Computed values

Si<sub>0.5</sub>Ge<sub>0.5</sub>(100) with 3.3 O atoms per nm² adsorbed onto its 2×1 phase of doubly Cl-occupied dimers (one Cl on each atom), removal of one surface atom as GeO(g), in-plane supercell area: 1.23 nm2
functional: rev-vdW-DF2//r²SCAN+rVV10
remark: not checked against measurements; a rebuilt layer, which a real surface needn't reach; an upper bound; one random arrangement of the alloy
E<sub>rem</sub>, lowest value among the sites found, any ligands sourced from the surface: 3.85 eV

NH2NH adsorbed on Rh(111) precovered with 3.0 CH2CHCH2 per nm², 1.01 nm² cell
functional: RPBE//rev-vdW-DF2
remark: the same calculation in rev-vdW-DF2 missed its lab check on clean surfaces
formation energy referenced to gas-phase NH<sub>3</sub> and H<sub>2</sub>: 2.26 eV
shift in adsorption energy vs. the clean surface (positive if weaker): 0.76 eV

low-cristobalite SiO<sub>2</sub>(101) (single-silanol coverage: 4.9 nm⁻²), band of the N-H stretch of NH bonded to Hf and N (one mode per cell) at the reacting site after the step O-HfCl3* + N2H4 → O-HfCl2(NHNH2)* + HCl (earlier: HfCl4 binds at O-H and loses Cl as HCl), slab model with a cell area of 1.6 nm²
functional: DFT (PBEsol)
remark: the product may have lower forms
mean bond distance of the stretching bonds: 1.025 angstrom

amorphous In-Ga-Zn-O (In:Ga:Zn = 1:3:6), O atom (neighbours Zn at 1.90 Å (which has 3 O), Zn at 1.96 Å (4 O), Zn at 1.97 Å (4 O), Zn at 2.00 Å (4 O); 2.68 Å from the defect) at an O vacancy (charge +2; the missing O was bonded to 1 In and 2 Zn; nearest metals In at 2.1 Å, Zn at 2.3 Å, Zn at 3.0 Å, Ga at 3.3 Å and Zn at 3.4 Å), 1 eV smearing, energy calibration from the experimental ZnO peak position
functional: r²SCAN with half a core hole
remark: not checked against measurements; a learned potential made the glass
oxygen K-edge photoabsorption cross section at peak 1 of 2: 1.18 Mb
σ<sub>abs</sub> at O K-edge peak 2 of 2: 0.52 Mb